Simulation summary

| Formula | Space group | Case | Functional | Remark | Result | measured |
|---|---|---|---|---|---|---|
| triclinic C4H20Al4Cl2P2O6 | P-1 | - | HSE06+D3 | doubtful | reciprocal of the direction-averaged inverse hole effective mass 2.315 m0 | - |
| I3F | Cmc21 | - | r²SCAN | - | reciprocal of the direction-averaged inverse hole effective mass 2.506 m0 | - |
| Mg2C3 | Pnnm | at 12 GPa | mTASK | - | reciprocal of the direction-averaged inverse hole effective mass 1.135 m0; median optical excitation energy 6.148 eV | - |
| 4H-silicon carbide | - | +2.4% shear strain between [1-100] and [0001] | rMGGAC | - | reciprocal of the direction-averaged inverse hole effective mass 0.642 m0 | unstrained SiC (4H, P63mc): hole mass = 1 m_e (300 K) |